CdIBr [R3m, No. 160], (10-14) surface plane
functional: r2SCAN+rVV10
surface energy per unit area: 0.24 J m⁻²

monoclinic Cu2SiS3 [Cc, No. 9]
functional: DFT (r2SCAN)
enthalpy of formation: -0.55 eV atom⁻¹

manganese(II) metasilicate [C2/c, No. 15]
functional: r2SCAN+U
largest site-resolved magnetic moment: 4.24 μ_B
Js: 0.00 T
energy of the lowest non-ferromagnetic order relative to the ferromagnetic state: -13 meV per magnetic atom

La9InTe14 [P1, No. 1], (001) surface plane
functional: r2SCAN+rVV10
remark: may be polar
surface energy per unit area: 0.51 J m⁻²

BiScO4 [P-421m, No. 113]
functional: DFT (r2SCAN)
calculated density: 6.80 g cm⁻³
E_compound − E_competing phases: 42 meV/atom
cohesive energy (E_coh): 5.04 eV atom⁻¹

SrPr4Sn15 [P4/mmm, No. 123]
functional: OFR2
calculated density: 7.58 g cm⁻³
DOS at EF: 0.56 per eV per atom

Mn6Ga2C [Fm-3m, No. 225]
functional: DFT (r2SCAN)
enthalpy of formation: -0.16 eV atom⁻¹

TaNiSi [Pnma], (210) surface
functional: DFT (r2SCAN)
meta-GGA (r2SCAN) adsorption energy for *N: -1.59 eV